Computed values

La$_{2}$Ti$_{2}$O$_{7}$ pyrochlore ([110] axis strained uniaxially by -1.5%) was studied in DFT-PBE, where its strain energy E$_{s}$ equals 2.263 meV per atom and its applied uniaxial stress (σ > 0 for tension) equals -3.562 GPa.
Within DFT-PBE, Zr$_{4}$Hf$_{4}$CN$_{7}$ (Amm2) (under 5 GPa) is found to have a density of states within about 0.4 eV of the Fermi energy of 0.268 states/eV per atom.
Within DFT-r2SCAN, InGa3Sb4 (Pm) (remark: doubtful: it includes the strain energy of another functional's geometry) is found to have a heat of formation of -0.21 eV atom⁻¹.
WReSe4 (P-6m2) was studied in PBE+D3(BJ), where its a-axis lattice constant equals 3.257 Å, its unit-cell parameter c equals 12.72 Å, its mass density equals 9.747 g/cm^3 and its mean NN distance equals 2.529 Å.
Ni2AgSn (Fm-3m) was studied in DFT-PBE, where its Fermi-level density of states equals 0.581 states/eV per atom and its average band velocity magnitude at E$_{F}$ equals 6.088 10⁵ m/s.
Ge3S2Te (P-3m1) was studied in DFT (LDA), where its volume equals 20.7 Å³ per atom.
Within DFT-PBE, CrN (I4/mmm) ([110] axis strained uniaxially by -1.6%) is found to have a magnetic moment per atom of 0.00 μ_B/atom.
Within MS2, Co$_{3}$AlB (Pm-3m) (remark: doubtful) is found to have a density of states within about 0.2 eV of the Fermi energy of 1.194 states/eV per atom and an electron spin polarization in an energy window around E$_{F}$ of -50.33 %.
ordered CuS$_{0.5}$Se$_{0.5}$ (P3m1) ((0001)-plane biaxial strain: -0.75%) was studied in DFT (LDA), where its density of states within about 0.4 eV of the Fermi energy equals 0.300 states/eV per atom, its strain energy E$_{s}$ equals 1.325 meV per atom and its ⟨σ$_{∥}$⟩ (tension positive) equals -1.443 GPa.
SnWS$_{2}$Se$_{2}$ (P2/m) was studied in MS2, where its density of states within about 0.2 eV of the Fermi energy equals 0.388 states/eV per atom.
Within PET-OMat-S (machine-learned potential), Sc$_{4}$Ga$_{3}$N$_{7}$ (C2/m) is found to have a volume of 10.9 Å³ per atom.
Within DFT-PBEsol, ordered Hf$_{0.5}$Ti$_{0.5}$O$_{2}$ (I-4m2) ((001)-plane biaxial strain: -2.4%) is found to have an a-axis lattice constant of 3.792 Å, a unit-cell parameter c of 10.39 Å, a mass density of 6.455 g/cm^3, a mean NN distance of 1.966 Å, a minimum first-shell distance around Hf of 1.992 Å and a longest Hf bond length in the first coordination shell of 2.173 Å. In experiments on unstrained Hf0.5Ti0.5O2 (Pbcn), the density is 7.21 g/cm³.
L12 LuAl$_{3}$ was studied in DFT (LDA), where its density of states within about 0.2 eV of the Fermi energy equals 0.314 states/eV per atom.
HfSiC$_{2}$ (Cm) was studied in SevenNet-0 (machine-learned potential) (remark: without LO-TO splitting), where its highest optical phonon frequency at Γ equals 878 1/cm.
EuSrSeTe (R3m) (uniaxial [0001] strain of -4.5%, laterally clamped) was studied in DFT-PBE, where its magnetic moment per atom equals 1.75 μ_B/atom.
Within DFT-PBEsol, NiAs$_{2}$ (Fm-3m) is found to have a calculated energy band gap of 0.00 eV. In experiments on NiAs2 (β, rammelsbergite, marcasite type, Pnnm), the band gap is 0.05 eV (ceramic, thermal gap, approximate, from data at 400-500 K, resistivity vs temperature).
Within DFT-r2SCAN, MgHf$_{2}$O$_{5}$ (Cmcm) (in the unit cell of MgTi$_{2}$O$_{5}$) is found to have a CBM effective mass of 1.26 m_e.
Within DFT-PBEsol, TiWMoC$_{2}$ (R3m) is found to have a volume of 11.4 Å³ per atom.
Within DFT (LDA), FeSi-type RuSi (P2$_{1}$3) ((001)-plane biaxial strain: -1.5%) is found to have a volume of 12.6 Å³ per atom.
Within DFT-PBE, a two-dimensional crystal of Nb$_{2}$CS$_{2}$ (+3% uniaxial strain along the shortest lattice vector) is found to have a work function Φ of 5.61 eV.
Na$_{2}$SnCSiO$_{7}$ (P2$_{1}$/m) was studied in DFT-PBEsol, where its mean distance between the silicon site and the 4 closest atoms equals 1.641 Å.
A two-dimensional crystal of ordered GaSe$_{0.5}$S$_{0.5}$ (+1.5% equibiaxial in-plane strain) was studied in HSE06@PBE (remark: doubtful), where its ionisation energy equals 6.35 eV.
Within vdW-DF-C09, WSSe (P-3m1) (P-3m1 chemical order, 14% hetero-pairs) (remark: doubtful: it includes the strain energy of another functional's geometry) is found to have a total-energy difference E − E(ordered P-6m2) of -1.048 meV per atom.
MnFePd3Ni3 (P4mm) (-1% biaxial strain in the (001) plane) was studied in DFT-PBE, where its magnetic moment per atom equals 1.19 μ_B/atom.